Calculated properties

r²SCAN predicts that oxygen vacancy (V_O) close to the interface between amorphous SiO2 and amorphous InGaZnO4 (a-InGaZnO4 side of interface 1, d = 0.8 Å) (remark: one site in one model; one charge is only metastable; includes a wider rearrangement of the stack; an unsure charge correction; a lower structure may be missing; the same calculation in HSE06 missed its lab check) has a (+2/+1) charge transition level above the VBM of amorphous InGaZnO4 of 2.77 eV.